Simulation summary

Task: estimate the r2SCAN+U result for CsCeCl4 (Cmcm).
Answer: field gradient Vzz (Cs) 5.39 ×10²¹ V/m², field gradient's asymmetry (Cs) 0.69, quadrupole coupling size (Cs) 0.447 MHz and highest NQR line (Cs) 0.091 MHz

Q: What does r²SCAN give for tetragonal IrZnSn (No. 129)?
A: The field gradient Vzz (Zn) is -2.96 ×10²¹ V/m², the field gradient's asymmetry (Zn) is 0.00, the quadrupole coupling size (Zn) is 8.74 MHz, the highest NQR line (Zn) is 2.62 MHz, the field gradient Vzz (Sn) is -18.6 ×10²¹ V/m² and the field gradient's asymmetry (Sn) is 0.00.

Q: What does r2SCAN+rVV10 give for monoclinic Pa2O3Br4 (No. 12)?
A: The field gradient Vzz (Pa) is 53.5 ×10²¹ V/m² and the field gradient's asymmetry (Pa) is 0.78.

Task: estimate the r2SCAN+U result for hexagonal Fe2(HPO3)3 (No. 176).
Answer: field gradient Vzz (Fe) 0.85 ×10²¹ V/m², field gradient's asymmetry (Fe) 0.00, field gradient Vzz (H) 1.77 ×10²¹ V/m², field gradient's asymmetry (H) 0.01, quadrupole coupling size (H) 0.123 MHz and highest NQR line (H) 0.092 MHz

Q: What does r2SCAN+rVV10 give for orthorhombic ScPTe (No. 59)?
A: The field gradient Vzz (Sc) is 0.55 ×10²¹ V/m², the field gradient's asymmetry (Sc) is 0.75, the quadrupole coupling size (Sc) is 2.90 MHz, the highest NQR line (Sc) is 0.585 MHz, the field gradient Vzz (P) is -12.6 ×10²¹ V/m² and the field gradient's asymmetry (P) is 0.14.

Q: What does r2SCAN+rVV10 give for monoclinic KYb(C2O4)2·4H2O (No. 15)?
A: The field gradient Vzz (K) is -1.44 ×10²¹ V/m², the field gradient's asymmetry (K) is 0.41, the quadrupole coupling size (K) is 2.10 MHz and the highest NQR line (K) is 1.08 MHz.

Task: estimate the r²SCAN result for D023 ZrAl3 (I4/mmm).
Answer: field gradient Vzz (Zr) -1.77 ×10²¹ V/m², field gradient's asymmetry (Zr) 0.00, quadrupole coupling size (Zr) 7.54 MHz and highest NQR line (Zr) 2.26 MHz

Task: estimate the r2SCAN+rVV10 result for tetragonal Sr2Pt3AgBi4 (No. 115).
Answer: field gradient Vzz (Sr) -1.11 ×10²¹ V/m², field gradient's asymmetry (Sr) 0.95, quadrupole coupling size (Sr) 8.18 MHz, highest NQR line (Sr) 1.26 MHz, field gradient Vzz (Ag) -1.33 ×10²¹ V/m² and field gradient's asymmetry (Ag) 0.00

Task: estimate the r2SCAN+U result for monoclinic TlNpPuO6 (No. 12).
Answer: field gradient Vzz (Tl) -21.6 ×10²¹ V/m² and field gradient's asymmetry (Tl) 0.21

Task: estimate the r²SCAN result for tetragonal Pd2Te (No. 139).
Answer: field gradient Vzz (Pd) -1.18 ×10²¹ V/m², field gradient's asymmetry (Pd) 0.00, quadrupole coupling size (Pd) 18.8 MHz, highest NQR line (Pd) 5.63 MHz, field gradient Vzz (Te) -5.63 ×10²¹ V/m² and field gradient's asymmetry (Te) 0.00

Q: What does r²SCAN give for orthorhombic Sc2GaGe2 (No. 71)?
A: The field gradient Vzz (Sc) is -1.26 ×10²¹ V/m², the field gradient's asymmetry (Sc) is 0.58, the quadrupole coupling size (Sc) is 6.71 MHz, the highest NQR line (Sc) is 1.39 MHz, the field gradient Vzz (Ga) is 6.55 ×10²¹ V/m² and the field gradient's asymmetry (Ga) is 0.99.

Task: estimate the r²SCAN result for hexagonal HfZrPt4Al2 (No. 187).
Answer: field gradient Vzz (Hf) -17.9 ×10²¹ V/m², field gradient's asymmetry (Hf) 0.00, quadrupole coupling size (Hf) 1460 MHz, highest NQR line (Hf) 313 MHz, field gradient Vzz (Zr) -8.40 ×10²¹ V/m² and field gradient's asymmetry (Zr) 0.00

Q: What does r²SCAN give for tetragonal CrPt12Cu3 (No. 123)?
A: The field gradient Vzz (Cr) is 1.42 ×10²¹ V/m², the field gradient's asymmetry (Cr) is 0.00, the quadrupole coupling size (Cr) is 5.15 MHz and the highest NQR line (Cr) is 2.58 MHz.

Q: What does r2SCAN+U give for monoclinic Sr3CaCu2O6 (No. 8)?
A: The field gradient Vzz (Ca) is 0.20 ×10²¹ V/m², the field gradient's asymmetry (Ca) is 0.70, the quadrupole coupling size (Ca) is 0.197 MHz and the highest NQR line (Ca) is 0.040 MHz.

Task: estimate the r²SCAN result for tetragonal Ba2PdGa3Sn4 (No. 115).
Answer: field gradient Vzz (Ba) -3.23 ×10²¹ V/m², field gradient's asymmetry (Ba) 0.48, quadrupole coupling size (Ba) 18.4 MHz, highest NQR line (Ba) 9.57 MHz, field gradient Vzz (Pd) -3.09 ×10²¹ V/m² and field gradient's asymmetry (Pd) 0.00

Q: What does r²SCAN give for YCuAuGe2 (I-4m2)?
A: The field gradient Vzz (Ge) is 4.49 ×10²¹ V/m², the field gradient's asymmetry (Ge) is 0.76, the quadrupole coupling size (Ge) is 21.3 MHz and the highest NQR line (Ge) is 3.38 MHz.